{"compound": "Co2ZrLuSi2", "space_group": "P21/m", "system": "(1 0 1)-oriented surface", "method": "r2SCAN", "surface energy σ [J/m^2]": 1.67}